1. monoclinic hafnia, technetium-on-hafnium substitution, net spin 0 μB at charge -3 and 1 μB at charge -4, in a metastable form at charge -3: hybrid DFT (HSE06) (remark: one charge is never the lowest (negative U); a lower electronic state was found; such barriers missed their lab check, and real ones can be far lower) height of the crossing point above the initial-state minimum in the configuration coordinate diagram, electron capture at q = -3 0.12 eV, Marcus barrier for electron capture in charge state -3 0.13 eV